Calculated properties

Within r2SCAN meta-GGA, MgRh3 in I4/mmm is found to have a resistivity–mean free path product along the worst axis of 11.3 ×10⁻¹⁶ Ω m².
La3Ru4Ge4 in I-43m was studied in r2SCAN meta-GGA, where its bulk modulus B0 equals 129 GPa.
C2H6KO6P in P21/c was studied in r²SCAN+rVV10 shifted to the HSE06 gap, where its b-axis refractive index at 589 nm equals 1.52, its refractive index at 589 nm normal to the ab plane equals 1.57 and its real part of the refractive index for E ∥ a at 589 nm equals 1.59.
Tl6CdF8 in R-3 was studied in r2SCAN meta-GGA, where its electron effective mass for density of states calculations equals 3.7 m_e, its effective density of states for electrons at room temperature equals 1.8e+20 cm⁻³, its energy separation to the next conduction band equals 0.15 eV, its hole effective mass mh* equals 2.0 m_e, its DOS effective mass m*_DOS (holes) equals 7.6 m_e and its valence-band effective DOS at room temperature equals 5.2e+20 cm⁻³.
Within r²SCAN+rVV10 shifted to the HSE06 gap, Ag2PbAuCl6 in P-1 is found to have a n (λ = 589 nm, E at 39° to b) of 1.75, a n (λ = 589 nm, E at 63° to a) of 2.03 and a refractive index n for 589 nm light polarised at 20° to the c axis of 2.20.
Within r2SCAN meta-GGA, Y6Mg5Zn in Cmmm is found to have an unscreened plasma energy of the conduction electrons of 3.06 eV, a minimum unscreened plasma energy over polarizations of 3.00 eV, a lowest-energy plasmon of 11.65 eV, a localized surface plasmon resonance quality factor −ε1/ε2 at 633 nm of 0.14, a solar absorptance αs (opaque) of 45 % and a T_lum (film thickness 10 nm) of 29 %.
Within r2SCAN meta-GGA, TaNi4P2 in P42/mnm is found to have a Ta 5d partial density of states at the Fermi level per eV per Ta atom of 1.02, a Ni 3d partial density of states at the Fermi level per eV per Ni atom of 0.67 and a P 3p partial density of states at the Fermi level per eV per P atom of 0.17.
SrBr2·2H2O in C2/m was studied in r²SCAN+rVV10, where its atomic volume equals 18.2 Å3/atom.
Within HSE06 hybrid DFT, Cs2AgSbI6 (cesium silver antimony iodide) in Fm-3m is found to have a calculated energy gap of 0.85 eV.
TiMnGa in P63/mmc was studied in r2SCAN meta-GGA, where its resistivity–mean free path product along the worst axis equals 23.5 ×10⁻¹⁶ Ω m² and its current spin polarization equals 69 %.
Within r2SCAN meta-GGA, TlAlSiO4 in Pnma is found to have a formation energy per atom of -2.71 eV atom⁻¹.
KS2AtO8 in C2/m was studied in HSE06 hybrid DFT, where its calculated energy gap equals 3.91 eV.
Within r²SCAN shifted to the HSE06 gap, Y2Te4SO14 in P-1 is found to have a direct-transition absorption onset at α = 1 × 10⁴ cm⁻¹ of 5.00 eV, a calculated onset–gap separation (E_onset − E_gap) of 0.08 eV, a direct-transition absorption onset at α = 10 × 10⁴ cm⁻¹ of 5.24 eV, an absorption coefficient at 589 nm from direct transitions of 0.00 per μm and a photovoltaic efficiency limit of a 0.5 μm film from direct optical transitions of 0.0 %.
AgFeCl5 in C2/c was studied in r²SCAN+U+rVV10, where its electron effective mass along c equals 0.31 m_e and its conduction-band effective mass along the bc-plane normal equals 0.67 m_e.
Within r2SCAN meta-GGA, Ta4Nb3Mo in P4/mmm is found to have an ε2^inter(3 eV) of 19 and an ε2^inter(5 eV) of 21.
TaFeRuIr in Pmmm was studied in r2SCAN meta-GGA, where its unscreened plasma energy of the conduction electrons equals 4.38 eV, its minimum unscreened plasma energy over polarizations equals 4.07 eV, its lowest-energy plasmon equals 14.83 eV, its solar absorptance αs (opaque) equals 41 %, its T_lum (film thickness 10 nm) equals 14 % and its energy width ΔE of the hyperbolic window equals 0.00 eV.
Within r²SCAN+rVV10, C5H2S4 in P212121 is found to have an average partial charge on carbon by Bader partitioning of -0.29 e, an average partial charge on hydrogen by Bader partitioning of 0.13 e and an average partial charge on sulfur by Bader partitioning of 0.30 e.
Within r2SCAN meta-GGA, Rb2HgNp3O12 in C2/m is found to have a net μ_spin (SOC) of 0.95 μB per formula unit.
Cu2Au8Zn in C2/m was studied in r2SCAN meta-GGA, where its ε2^inter(0.5 eV) equals 68, its ε2^inter(0.75 eV) equals 29, its ε2^inter(1 eV) equals 11, its ε2^inter(1.25 eV) equals 5.9, its ε2^inter(1.5 eV) equals 3.8 and its ε2^inter(2 eV) equals 5.1.
Within r2SCAN meta-GGA, MgZr4Ir5 in P4/mmm is found to have an ε2^inter(3 eV) of 15 and an ε2^inter(5 eV) of 12.
Within r2SCAN meta-GGA, LiSn in P2/m is found to have an ε2^inter(3 eV) of 6.8 and an ε2^inter(5 eV) of 5.8.
Within r2SCAN meta-GGA, LaEuPt2Ge4 in Amm2 is found to have an average partial charge on lanthanum by Bader partitioning of 1.59 e, an average partial charge on europium by Bader partitioning of 1.41 e, an average partial charge on platinum by Bader partitioning of -1.26 e and an average partial charge on germanium by Bader partitioning of -0.12 e.
Within r²SCAN+rVV10, Ba4Si3Br2 in P21/c is found to have a C46 of -3.4 GPa.
Within r2SCAN meta-GGA, Sr2Ag5Zn2 in P4/mmm is found to have a Sr 4d partial density of states at the Fermi level per eV per Sr atom of 0.60, an Ag 4d partial density of states at the Fermi level per eV per Ag atom of 0.031 and a Zn 3d partial density of states at the Fermi level per eV per Zn atom of 0.006.